Task: estimate the r2SCAN result for MoNpO₆Sc in P4₂nm, No. 102.
Answer: ab-plane hole mass 28 m_e and hole effective mass along [001] 16 m_e